Compound; Space group; Method; Longitudinal speed of sound in a polycrystal [km/s]; Transverse speed of sound in a polycrystal [km/s]; Elastic Debye temperature [K]
SnSi3Ge3C; Cm; PET-OMAD-S (machine-learned potential); 5.609; 3.113; 384.6
C1 Sc2; Fd-3m; PET-OMAD-S (machine-learned potential); 6.291; 3.537; 454.0
Ag1 Mo6 Pt1; Pm-3; EAM (force field); 5.851; 3.133; 411.0
Zn6HfO8; Fm-3m; SevenNet-l3i5 (machine-learned potential); 5.368; 2.556; 382.8